DFT results

| compound | space group | system | method | c-axis lattice thermal conductivity at 300 K from the Boltzmann transport equation with r2SCAN [W/(m K)] |
|---|---|---|---|---|
| ErOI | P4/nmm, No. 129 | temperature: 300 | r2SCAN+rVV10 | 0.67 |